Simulation summary

crystal	space group	system	theory	²⁷Al nuclear quadrupole coupling constant (NQCC) [MHz]	Voronoi spin population of the atom [electrons]
wurtzite aluminum nitride	P6₃mc, No. 186	Mn incorporated on the Al sublattice, charge +1, spin 3/2, about Cs symmetry, nucleus: Al with 4 N at 1.87 to 1.94 Å, 3.05 Å from the atom with the most spin, mean of 2 alike	r2SCAN on HSE06 geometries	5.77	0.005